Computed values

evGW@r²SCAN run on CuHg2ScSe4 (space group I-4) finished: theoretical band-gap energy = 1.19 eV
SCAN run on PtCoSi (space group F-43m) finished: formation energy from the elements = -0.65 eV/atom